Formula	System	Functional	Remark	Result
the reaction MoCl5* → MoCl4* + Cl* on Mo/Si-terminated tetragonal MoSi2(110)	-	r²SCAN+rVV10//rev-vdW-DF2	this method puts whole depositions too far uphill	ΔE_rxn (species adsorbed separately) -0.57 eV
CHC* → CH* + C* step on the Si-terminated (210) surface of HfSi (axes b < c < a)	-	RPBE//rev-vdW-DF2	not checked against measurements; the surface itself rearranges	ΔE_rxn (species adsorbed separately) 0.42 eV
Ge(100)(2×1)-H, one H atop each dimer atom	etch step (*Ge)GeF3 + F(g) → *Ge• + GeF4(g) (F• breaking the last Ge-Ge back bond; once the site has reacted with 2 HF), 1.28 nm² cell	HSE06-D3(BJ)//r²SCAN+rVV10	not checked against measurements; its electronic state is in doubt	reaction energy to the adsorbed products, referenced to the separated reactants, excluding desorption -2.79 eV; desorption energy of the gaseous reaction product 0.38 eV
ZrI4* dissociation to ZrI3* + I* on the (110) face of Al-terminated D0₂₃ (ZrAl3-type) ZrAl3	-	r²SCAN+rVV10//rev-vdW-DF2	this method puts whole depositions too far uphill	ΔE_rxn (species adsorbed separately) 0.09 eV